When O substituting for N at the Σ3 (112)[1-10] symmetric tilt grain boundary in rock-salt TiN (solute coverage of one atom per 0.88 nm²) is calculated with RPBE (remark: not checked against measurements), the segregation energy from a substitutional site in bulk TiN (negative if bound) (most stable site) is -0.62 eV.